Computed values

Within DFT-PBEsol, LaGa2Al4 (Cmmm) is found to have an electronic DOS in a window of about ±0.2 eV centered on the Fermi energy of 0.576 states/eV per atom.
V2WSi2 (P4/mbm) was studied in HISS, where its electronic DOS in a window of about ±0.2 eV centered on the Fermi energy equals 0.369 states/eV per atom.
Within WC+SOC, AlB3P2As2 (P3m1) (+1% biaxial strain in the (0001) plane) is found to have an electronic DOS in a window of about ±0.2 eV centered on the Fermi energy of 0.119 states/eV per atom.
PdNiBi (P-62m, hexagonal) was studied in DFT (r2SCAN) (remark: doubtful), where its electronic DOS in a window of about ±0.2 eV centered on the Fermi energy equals 0.447 states/eV per atom.
Within hybrid DFT (HSE06), SrFeIrSe$_{6}$ (P312, trigonal) is found to have an electronic DOS in a window of about ±0.2 eV centered on the Fermi energy of 0.219 states/eV per atom, a spin polarization P close to the Fermi level of -44.58 % and a largest single-site spin moment (m$_{max}$) of 3.513 Bohr magnetons.
Within rVV10, NbMoS$_{3}$Se (P3m1, trigonal) ([11-20] axis strained uniaxially by +1.5%) is found to have an electronic DOS in a window of about ±0.2 eV centered on the Fermi energy of 0.529 states/eV per atom, a strain energy E$_{s}$ of 2.031 meV per atom and a uniaxial stress (tension positive) of 2.137 GPa.
Within r2SCAN+SOC, AgInSn$_{2}$ (P4/mmm, tetragonal) (under +2.25% shear between [100] and [001]) is found to have an electronic DOS in a window of about ±0.2 eV centered on the Fermi energy of 0.395 states/eV per atom, a Fermi-surface average of v$_{F}$ of 9.538 10⁵ m/s, a strain energy E$_{s}$ of -0.097 meV per atom and a τ$_{shear}$ of 0.017 GPa.
SnSeTe (P-3m1, trigonal) (keeping the PtSeTe lattice) was studied in hybrid DFT (HSE06), where its electronic DOS in a window of about ±0.2 eV centered on the Fermi energy equals 0.287 states/eV per atom.
Within hybrid DFT (HSE06), YRh$_{3}$Al$_{2}$ (P6/mmm, hexagonal) (keeping the YCu$_{3}$Al$_{2}$ lattice) is found to have an electronic DOS in a window of about ±0.2 eV centered on the Fermi energy of 0.568 states/eV per atom.
Within TM, Hf$_{4}$InAl (P-6m2, hexagonal) is found to have an electronic DOS in a window of about ±0.2 eV centered on the Fermi energy of 0.965 states/eV per atom.
Within DFT (r2SCAN), MnFe$_{2}$Zn$_{4}$ (R-3m, rhombohedral) is found to have an electronic DOS in a window of about ±0.2 eV centered on the Fermi energy of 0.606 states/eV per atom, a spin polarization P close to the Fermi level of -42.46 % and a largest single-site spin moment (m$_{max}$) of 3.183 Bohr magnetons.
Within DFT-PBEsol, ZrAg5 (Cmmm) is found to have an electronic DOS in a window of about ±0.2 eV centered on the Fermi energy of 0.718 states/eV per atom, a VRH shear modulus G of 31.17 GPa, an E$_{VRH}$ of 86.01 GPa, an isotropic Poisson ratio (VRH) of 0.380, an isotropic aggregate V$_{P}$ of 4.023 km s⁻¹ and a transverse acoustic velocity v$_{T}$ in polycrystalline form of 1.772 km s⁻¹.
Within DFT (r2SCAN), Ca2MgPd2 (Immm) is found to have an electronic DOS in a window of about ±0.2 eV centered on the Fermi energy of 0.399 states/eV per atom.
Within DFT (LDA), titanium mononitride (R3m, rhombohedral) is found to have an electronic DOS in a window of about ±0.2 eV centered on the Fermi energy of 0.210 states/eV per atom and a Fermi-surface average of v$_{F}$ of 2.715 10⁵ m/s.
Within BEEF-vdW, Hf2Nb2CN2 (Imm2) is found to have an electronic DOS in a window of about ±0.2 eV centered on the Fermi energy of 0.406 states/eV per atom.
dizirconium carbide (P-3m1, trigonal) was studied in hybrid DFT (HSE06), where its electronic DOS in a window of about ±0.2 eV centered on the Fermi energy equals 0.415 states/eV per atom and its Fermi-surface average of v$_{F}$ equals 4.227 10⁵ m/s.
MoVS$_{3}$Se (P3m1, trigonal) was studied in DFT (LDA), where its electronic DOS in a window of about ±0.2 eV centered on the Fermi energy equals 0.521 states/eV per atom and its largest single-site spin moment (m$_{max}$) equals 0.000 Bohr magnetons.
Within TM, Ti$_{2}$W$_{2}$CN (I-4m2, tetragonal) is found to have an electronic DOS in a window of about ±0.2 eV centered on the Fermi energy of 0.719 states/eV per atom.
Within DFT-PBEsol, WVS3Te (P3m1) is found to have an electronic DOS in a window of about ±0.2 eV centered on the Fermi energy of 0.390 states/eV per atom, a spin polarization P close to the Fermi level of -52.50 % and a largest single-site spin moment (m$_{max}$) of 0.810 Bohr magnetons.
CuNi$_{2}$Co$_{3}$ (P4/mmm, tetragonal) was studied in WC, where its electronic DOS in a window of about ±0.2 eV centered on the Fermi energy equals 1.078 states/eV per atom, its spin polarization P close to the Fermi level equals -71.37 % and its largest single-site spin moment (m$_{max}$) equals 1.716 Bohr magnetons.
YRh$_{2}$Ga$_{3}$ (P6/mmm, hexagonal) was studied in HSEsol, where its electronic DOS in a window of about ±0.2 eV centered on the Fermi energy equals 0.430 states/eV per atom.
HfPd3 (Pm-3m) was studied in vdW-DF-cx, where its electronic DOS in a window of about ±0.2 eV centered on the Fermi energy equals 0.340 states/eV per atom and its Fermi-surface average of v$_{F}$ equals 2.552 10⁵ m/s.
Hf$_{2}$V$_{3}$Co (R-3m, rhombohedral) ([11-20] axis strained uniaxially by +1%) was studied in AM05, where its electronic DOS in a window of about ±0.2 eV centered on the Fermi energy equals 0.829 states/eV per atom.
Within DFT-PBEsol, VTiCN (R3m) (at 5 GPa) is found to have an electronic DOS in a window of about ±0.2 eV centered on the Fermi energy of 0.399 states/eV per atom and a Fermi-surface average of v$_{F}$ of 4.502 10⁵ m/s.